{"compound": "titanium indium antimonide Ti2InSb3", "space_group": "P-4m2, no. 115", "method": "r2SCAN", "modulus of the indium nuclear quadrupole coupling e²Qq/h [MHz]": 157, "highest In NQR frequency [MHz]": 26.2}
{"compound": "manganese vanadium fluoride MnVF6", "space_group": "P-1, no. 2", "method": "HSE06", "theoretical energy band gap [eV]": 2.4}
{"compound": "cesium rubidium mercury fluoride CsRbHgF6", "space_group": "P3m1, no. 156", "method": "r2SCAN", "effective hole mass parallel to the ab plane [m_0]": 16}
{"compound": "intermetallic Hf4PtGa3", "space_group": "Pmm2, no. 25", "method": "r2SCAN", "ε″ (interband, 3 eV)": 11, "ε″ (interband, 5 eV)": 10}